First-principles data

r²SCAN predicts that an O atom (bonded to 3 In and 1 Zn; 3.17 Å from the defect) at an O vacancy (charge 0; the missing O was bonded to 1 In, 1 Ga and 1 Zn; nearest metals In at 1.6 Å, Ga at 1.7 Å, Zn at 2.2 Å, Zn at 3.0 Å and Ga at 3.6 Å) in InGaZnO4 in the amorphous phase (remark: not checked against measurements; a learned potential made the glass; with the core hole its sign may differ) has an initial-state O 1s core-level shift (CLS) from the mean O binding energy in the defect-free film of 0.35 eV and an O 1s binding energy shift in the initial-state approximation, relative to the same atom without the defect of 0.08 eV.